{"compound": "WMoO6", "space_group": "Pm", "method": "HSE06@PBE", "computed minimum direct band gap [eV]": 3.983}